Calculated properties

According to r2SCAN molecular dynamics, the recoil ejection of Cl from the surface of surface formed when 10.2 Cl atoms per nm² are added to clean Si(100) with p(2×2) dimer buckling (kick along the outward normal to the Cl atom, which has 1 Cl-Si bond to the surface and is outermost, 1.18 nm² cell at 0 K, one trajectory after a recoil of 3.683 eV, the departing fragment being the kicked atoms with any ligands that hung on them, less any that have broken away) has a surface-ward force on the departing fragment at 13.4 fs of 2.01 eV/Å, a surface-ward force on the departing fragment at 25.2 fs of 2.46 eV/Å, a surface-ward force on the departing fragment at 46.36 fs of 2.57 eV/Å, a surface-ward force on the departing fragment at 81.38 fs of -0.60 eV/Å, a surface-ward force on the departing fragment at 152.93 fs of -0.73 eV/Å and a surface-ward force on the departing fragment at 220.49 fs of 0.83 eV/Å.

According to r2SCAN+rVV10, wurtzite GaN with Zn on 8.33% of the cation sites and Zr on 8.33% of the cation sites ((0001) film at 0% biaxial strain, one quasi-random Ga40Zn4Zr4N48 cell, uniform polarization reversal through the layered hexagonal structure) has a mean anion shift relative to the cation sublattice of 1.241 Å and a path-averaged effective charge of an anion of -2.98 e.

At the r2SCAN+rVV10 with HSE06 band edges level, a Bi substitutional on Se (Bi$_{\mathrm{Se}}$) in Ge$_{4}$SeS$_{3}$ (space group P$\bar{1}$) (atomically ordered alloy, each species in equilibrium with its pure elemental phase) (remark: not checked against measurements) shows a midgap formation energy of 1.87 eV and a lowest-formation-energy charge state at midgap of -1 e.

At the r2SCAN level, Ge (Fd-3m) with Be on 1.56% of the Ge sites (6.8×10²⁰ cm⁻³) (periodic array of neutral dopants, at the undoped r2SCAN lattice, no spin-orbit coupling, conduction band edge taken at L) (remark: not checked against measurements) shows a depth of the Fermi level below the VBM of 0.482 eV and a CBM position above E$_{F}$ of 0.891 eV.

At the level of a mean-field microkinetic model on rev-vdW-DF2 (worse than guessing on published processes), thermal ALD of Ni2Al3 on Al-terminated Ni2Al3(10-11) from Ni(tmeda)Cl2, then Al(CH3)2Cl, then H2 (doses: 10 Pa for 2 s then 100 Pa for 10 s then 100 Pa for 10 s, with 5 s purges, tmeda: tetramethylethylenediamine) (remark: this model missed its lab check; the precursor already loosens a ligand as it lands; the model has no sink for the precursor's carbon, so any that stays limits growth; self-limited growth, with solid C favoured) shows a net Al GPC at 300 °C of 0.58 atoms/nm² and a net Ni GPC at 300 °C of 0.52 atoms/nm².

At the r2SCAN on r2SCAN+rVV10 geometries level, a Cl atom (in Cl5Si2; bonded to Si; one of 5 alike) of reacted Si2Cl6 (split into Cl5Si2 (on P) and Cl (on In)) on InP(110) (clean surface) (adsorption density 0.68 nm⁻²) (remark: other products may be lower) shows a ground-state q$_{Bader}$(Cl) of -0.74 e, a Bader atomic charge q(Cl) in the core-hole final state, hole charge counted of -0.01 e, an extra electrons in the adsorbate's Bader volumes with the core hole relative to the ground state (overestimate of charge transfer) of 0.34 and an initial-state Cl 2p3/2 CLS range over like atoms (max − min) of 0.51 eV.

According to r2SCAN, the Ru-Cl complex formed by replacing two Mo atoms with one Ru and one Cl in Mo (space group Im$\bar{3}$m) (108-site cell, d = 3.06 Å (sites 2.73 Å apart), no host neighbours in common) (remark: this method missed its lab check on indium's pairs in Cu and Ag) has a pair binding energy (positive when binding is favorable) of 0.377 eV.

At the LAK on r2SCAN+rVV10 geometries level, 2H-phase MoTe$_{2}$ (P63/mmc) with 2.08% F-for-Te substitution (dopant concentration 5.4×10²⁰ cm⁻³) (layered bulk, q = 0 dopants in a periodic supercell, cell fixed at the host r2SCAN+rVV10 lattice, dopant site m, spin-orbit coupling not included) (remark: not checked against measurements; another form is close in energy, and other methods may prefer it) shows a calculated mean in-gap impurity-band position ⟨E$_{IB}$⟩ − E$_{VBM}$ (majority spin) of 0.18 eV, a calculated E$_{min}$ − E$_{VBM}$ for the majority-spin impurity band in the gap of 0.16 eV, a calculated majority-spin in-gap impurity band maximum above the valence band edge of 0.21 eV, a proportion of majority-spin in-gap impurity band states occupied by electrons of 100 %, a proportion of the impurity-induced majority-spin gap states residing on fluorine of 4 % and a contribution from the neighbours of F to the impurity band in the band gap (majority spin) of 48 %.

According to r2SCAN ΔSCF on r2SCAN+rVV10 geometries, an O atom (in C4H10O3P; bonded to P; accepting 2 H bonds from O) of reacted BuPO3H2 (split into C4H10O3P (on Hf) and H (on O)) on OH-terminated amorphous HfO$_{2}$ (6.7 OH nm⁻²) (adsorption density 0.42 nm⁻²) (remark: not checked against measurements; one small patch, and a learned potential made the glass; other products may be lower) has a core-level O 1s binding-energy shift (relative to O bonded to P in gaseous BuPO3H2) of -1.27 eV, an initial-state part of the O 1s shift (relative to O bonded to P in gaseous BuPO3H2) of 0.12 eV and a final-state (screening) part of the O 1s shift (relative to O bonded to P in gaseous BuPO3H2) of -1.39 eV.

At the r2SCAN level, a Be substitutional on Si adjacent to an interstitial O atom (Be$_{\mathrm{Si}}$–O$_{\mathrm{i}}$) in 4H-SiC (4H polytype, charge -1, Cs symmetry, local vibrational mode: the 2nd highest of 4, mostly of atoms other than the defect's O and Be) shows a ν$_{harm}$ of 1026 cm⁻¹ and a harmonic vibrational frequency with carbon-13 substituted for carbon-12 at a neighbouring site 1.36 Å from the defect's oxygen atom of 995 cm⁻¹.

According to RPBE//rev-vdW-DF2, CHOH(ads) on Cl-precovered Ir(111) with an Cl areal density of 7.8 × 10^14 cm⁻² (slab cell with a surface area of 1.03 nm²) (remark: the same calculation in rev-vdW-DF2 missed its lab check on clean surfaces; the layer rearranges into a higher form than its reference, and a lower one may exist; the search may have missed a lower arrangement of the layer) has a formation energy relative to CH$_{4}$(g), H$_{2}$O(g) and H$_{2}$(g) of 2.02 eV and a ΔE$_{ads}$ relative to the clean surface (positive = weaker adsorption) of 0.47 eV.

According to HSE06, Al on Y's site in cubic Y2O3 (space group Ia-3) (charge +2, spin 1, on the Y site with 6 O at a mean 2.28 Å, about C2 symmetry, nucleus: Al with 4 O at 1.82 to 1.86 Å, part of the defect, 2.89 Å from the atom with the most spin) (remark: the isotropic part lacks core polarization) has a ²⁷Al Fermi contact coupling A$_{iso}$ of -4.59 MHz and a ²⁷Al anisotropic hyperfine constant b (A∥ = a + 2b) of 0.19 MHz.

At the LAK ΔSCF on r2SCAN geometries level, a Ga atom (neighbours O at 1.79, 1.85, 1.86 and 1.99 Å; nearest metal Ga at 2.84 Å; 2.8 Å from the defect) at an O vacancy (charge +2; the missing O was bonded to 3 Ga; nearest metals Ga at 1.8 Å, Ga at 2.1 Å, Ga at 2.8 Å, In at 3.1 Å and Ga at 3.5 Å) in amorphous ternary oxide containing indium and gallium in a mole ratio of 1 to 2 (remark: not checked against measurements; a learned potential made the glass; without the cell's charged background, about 0.2 eV higher per unit of positive charge) shows a Ga 2p core-level shift (CLS) from the mean Ga binding energy in the pristine film of 0.00 eV.

At the PBEsol with a finer k-mesh on r2SCAN+rVV10 geometries level, a short-circuited TiN(111)/ZrO$_{2}$(001)/TiN(111) capacitor with a polar Pca2_1 film and Ti-terminated electrodes (8 cation planes thick, rock-salt TiN strained to fit the film, abrupt single-domain model, polarization counted from cubic fluorite, with 1/2 O removed and 1/2 F added for each outermost cation at its top interface, polarized away from the top interface) (remark: not checked against measurements; includes any change in the interface's reconstruction) shows an energy change from the stoichiometric interface (relative to O2 and F2 at 0 K, uncorrected) of 0.94 eV per O replaced.

According to LAK on r2SCAN geometries, an O atom (bonded to 2 In and 1 Zn; to 3 In and 1 Zn without the defect; 3.31 Å from the defect) at an O vacancy holding one H (charge -1; as H on metal; the missing O was bonded to 2 In and 2 Zn; nearest metals Zn at 1.7 Å, In at 1.8 Å, Zn at 2.0 Å, In at 2.4 Å and In at 3.5 Å) in amorphous phase of In-Ga-Zn-O with 2:1:3 cation stoichiometry (remark: such values missed their lab check; a learned potential made the glass; it may ionize in a larger cell; metals trap two of the electrons, and in HSE06 such forms are almost never as stable as charge +1) has a C_Q(¹⁷O) of 5.17 MHz.

According to r2SCAN+rVV10//rev-vdW-DF2, the reaction Ti(N(CH3)2)2Cl2* + SiCl3* → Ti(N(CH3)2)2Cl* + SiCl4* on Si/Ti-terminated C54-TiSi2(131) (axes a < b < c) (remark: the same calculation in rev-vdW-DF2 missed its lab check; close to its periodic image, so may depend on the cell's size; only an estimate, as no saddle converged; further bonds break past the saddle; the top lies below the separated reactants or products) has an activation energy relative to the separately adsorbed reactants of 1.48 eV.